SrCaSi(001) [Pnma] contacted by Co₂MnSi(211) [Fm3̄m] by r2SCAN+rVV10 with HSE06 band edges (remark: this method failed a lab check: a barrier's change between two metals on one substrate) -> Schottky barrier to the conduction band 0.51 eV, Schottky barrier to the valence band 0.33 eV
Ag(001)/delafossite-structured CuAlO₂(011̄2) interface by r2SCAN+rVV10 with HSE06 band edges -> Schottky barrier to the conduction band 1.38 eV
ZnCl₂(010) [Pna2₁] contacted by CrB(010) [Cmcm] by r2SCAN+rVV10 with HSE06 band edges (remark: this method failed a lab check: a barrier's change between two metals on one substrate) -> Schottky barrier to the conduction band 1.62 eV, Schottky barrier to the valence band 3.95 eV
Al substituting for Si at the Ti(0001)/4H-SiC(0001) interface, 3.05×10¹⁴ per cm² by r²SCAN (remark: the cell has a built-in field; a lone dopant may differ; an idealized interface; this method failed its lab check on Si and Ge) -> n-type Schottky barrier height 2.19 eV, hole barrier height 0.41 eV
O_N substitutional defect at the TiN(111)/GaN(101̄0) heterointerface, 3.03×10¹⁴ per cm² by HSE (remark: a lone dopant may differ; an idealized interface; the same calculation in r2SCAN failed its lab check on Si and Ge) -> n-type Schottky barrier height 0.85 eV, hole barrier height 2.35 eV
V₃Pd/BP(001) interface by r2SCAN with HSE06 band edges (remark: this method failed its lab check) -> Schottky barrier to the conduction band 0.92 eV, Schottky barrier to the valence band 1.03 eV
ZrRu₂/Si(110) interface by r2SCAN with HSE06 band edges (remark: this method failed its lab check) -> Schottky barrier to the conduction band 0.37 eV, Schottky barrier to the valence band 0.75 eV
CdGeAs₂(110) [I4̄2d] contacted by LaSn₃(110) [Pm3̄m] by r2SCAN+rVV10 with HSE06 band edges (remark: this method failed a lab check: a barrier's change between two metals on one substrate) -> Schottky barrier to the conduction band 0.12 eV, Schottky barrier to the valence band 0.33 eV
a-Si₀.₆La₀.₄O₁.₈/single-layer MoTe₂ interface by r2SCAN with hybrid band edges (remark: a learned potential made the glass; this method failed its lab check) -> conduction band step from MoTe₂ to Si₀.₆La₀.₄O₁.₈ 2.613 eV, valence band step from Si₀.₆La₀.₄O₁.₈ to MoTe₂ 3.368 eV
La/GaSb(001) interface by r2SCAN with HSE06 band edges (remark: this method failed a lab check: a barrier's change between two contacts on one III–V crystal; this method failed a lab check: a barrier's change between two nitrides or other such compounds on Si or Ge) -> Schottky barrier to the conduction band 0.05 eV, Schottky barrier to the valence band 0.49 eV
R-3m Sb(0001) on I222 Ag2BaSnSe4(010) by r2SCAN+rVV10 with HSE06 band edges (remark: this method failed a lab check: a barrier's change between two metals on one substrate) -> Schottky barrier to the conduction band 0.11 eV, Schottky barrier to the valence band 0.76 eV
MgBr₂(0001) [P3̄m1] contacted by La(0001) [P6₃/mmc] by r2SCAN+rVV10 with HSE06 band edges (remark: this method failed a lab check: a barrier's change between two metals on one substrate) -> Schottky barrier to the conduction band 0.01 eV, Schottky barrier to the valence band 5.45 eV